Compound  Space group  System  Functional  Cleavage energy Ecl [J/m2]
rhenium ditelluride (ReTe2)  P-1  two-dimensional structure, thickness 1 layer  SevenNet-0+D3(BJ) (machine-learned potential)  0.60
PoSbBr  P3m1  sheet, 3 layers  PET-MAD-S 1.6+D3(BJ) (machine-learned potential)  0.49
SnGeSe4  C2/c  sheet, 1 layer  rVV10  0.41
H2ILa  R-3m  two-dimensional structure, number of layers: 2  HSE06+D3  0.17